DFT results

product complex of the gas-phase ligand exchange Ni(acac)2 + Al(CH3)3 → Ni(acac)(CH3) + Al(acac)(CH3)2, triplet; acac: acetylacetonate
functional: ωB97X-D3(BJ)
Ni–O distance (bond broken in the reaction): 2.05 Å
Mayer bond order of the Ni–O bond broken in the reaction: 0.56
Al–C distance (bond broken in the reaction): 3.78 Å
Mayer bond order of the Al–C bond broken in the reaction: 0.03
Ni–C separation for the bond created by the reaction: 1.99 Å
bond order (Mayer) of the Ni–C bond formed on going from reactants to products: 0.91